Relaxed structures from a DFT study of the reaction SiH2Cl2* → SiH2Cl* + Cl* on Si-terminated IrSi(011) (axes b < a < c) precovered with 4.4 PF3 per nm²

They can include metastable forms and reference structures, such as a clean host or a free molecule. Learned potentials proposed many of the starting structures, and made any amorphous part.

A slab (F21Ir48P7Si48), relaxed in rev-vdW-DF2 with the first 48 atoms held:
124
Lattice="13.176 0 0 -5.5698 11.9409 0 0 0 27.5" pbc="T T F"
Si 6.923 2.416 6
Si -0.296 2.818 6
Si 2.237 5.401 6
Si 8.194 5.803 6
Si -2.449 8.386 6
Si 3.507 8.788 6
Si 6.04 11.371 6
Si -1.179 11.774 6
Ir 0.398 0.6 6.788
Ir 4.62 2.107 6.788
Ir 8.888 3.585 6.788
Ir -0.066 5.092 6.788
Ir 4.201 6.571 6.788
Ir 8.423 8.078 6.788
Ir -0.485 9.556 6.788
Ir 3.737 11.063 6.788
Ir 6.696 0.194 7.05
Ir 10.963 1.672 7.05
Ir 2.009 3.179 7.05
Ir 6.277 4.657 7.05
Ir -2.677 6.164 7.05
Ir 1.59 7.643 7.05
Ir 5.812 9.15 7.05
Ir -3.096 10.628 7.05
Si 2.703 0.961 7.837
Si 8.66 1.364 7.837
Si 11.193 3.947 7.837
Si 3.973 4.349 7.837
Si 6.506 6.932 7.837
Si -0.713 7.334 7.837
Si 1.82 9.917 7.837
Si 7.777 10.319 7.837
Si 12.434 0.724 8.916
Si 5.215 1.126 8.916
Si 7.747 3.709 8.916
Si 0.528 4.111 8.916
Si 3.061 6.694 8.916
Si 9.018 7.096 8.916
Si -1.625 9.68 8.916
Si 4.331 10.082 8.916
Ir 10.131 0.415 9.704
Ir 1.222 1.894 9.704
Ir 5.444 3.401 9.704
Ir 9.712 4.879 9.704
Ir 0.758 6.386 9.704
Ir 5.025 7.864 9.704
Ir -3.929 9.371 9.704
Ir 0.339 10.849 9.704
Ir 7.533 1.496 9.9
Ir -1.385 2.988 9.895
Ir 2.855 4.49 9.906
Ir 7.111 5.973 9.903
Ir -1.84 7.48 9.912
Ir 2.414 8.952 9.901
Ir 6.653 10.45 9.905
Ir -2.266 11.935 9.904
Si -1.176 5.266 10.705
Si 3.573 2.233 10.756
Si 9.445 2.696 10.765
Si 4.787 5.664 10.766
Si 7.362 8.216 10.789
Si 0.096 8.65 10.788
Si 2.661 11.197 10.765
Si -4.58 11.608 10.762
Si 0.089 2.097 11.828
Si 6.179 2.462 11.85
Si 1.518 5.47 11.825
Si 3.864 8.133 11.843
Si 5.306 11.403 11.842
Si 8.571 5.135 11.873
Si -3.233 8.448 11.883
Si -0.81 11.081 11.868
Ir 6.88 0.257 12.518
Ir 10.948 1.857 12.468
Ir 2.204 3.232 12.469
Ir 6.263 4.868 12.508
Ir 1.6 7.845 12.537
Ir 5.985 9.22 12.53
Ir -3.11 10.826 12.538
Ir -2.532 6.257 12.575
Ir -0.476 4.29 12.74
Ir 4.219 1.294 13.197
Ir 8.336 2.878 13.157
Ir 3.607 5.806 13.223
Ir 7.99 7.288 13.208
Ir -1.032 8.83 13.182
Ir 3.345 10.264 13.211
Ir 7.458 11.861 13.213
Si 9.116 0.648 13.315
Si 1.879 1.078 13.347
Si 4.442 3.618 13.343
Si -0.242 6.56 13.311
Si 10.405 4.041 13.375
Si 5.621 7.03 13.368
Si 8.204 9.629 13.43
Si 0.999 10.014 13.403
P 12.41 0.585 15.225
P 7.872 2.794 15.321
P 2.784 5.582 15.272
P -1.487 8.691 15.343
P 3.856 9.758 15.288
P 4.325 0.821 15.35
P 8.051 6.858 15.375
F -0.305 2.041 15.632
F 2.071 4.235 15.687
F 10.936 0.697 15.803
F 5.318 9.971 15.845
F 6.46 3.147 15.936
F 1.683 6.545 15.869
F 3.669 8.312 15.894
F 7.02 5.851 16.03
F -2.885 9.054 15.98
F -2.266 11.739 15.995
F 5.629 0.295 16.057
F 8.099 1.44 16.108
F 9.342 6.362 16.123
F -1.273 7.31 16.088
F 4.013 2.018 16.331
F 8.756 3.69 16.274
F 7.716 8.084 16.314
F -0.577 9.543 16.314
F 3.09 10.546 16.419
F 3.811 5.645 16.463
F 7.48 11.77 16.454
